{"compound": "tellurantimony (antimony telluride)", "system": "oxygen substituting for tellurium (O_Te), at the 6c position, 3 × Sb at ⟨d⟩ = 3.00 Å", "method": "r2SCAN+rVV10", "nearest-neighbour O–Sb distance, charge state 0 [Å]": 2.04, "magnitude of the O displacement from its lattice site for defect charge 0 [Å]": 1.11}